Q: What does r2SCAN+rVV10 give for molybdenum monoarsenide (MoAs) (P-6m2)?
A: The average volume per atom is 16.0 Å^3/atom.

Task: estimate the r2SCAN+rVV10 result for Al5Sr (P6/mmm).
Answer: average volume per atom 20.5 Å^3/atom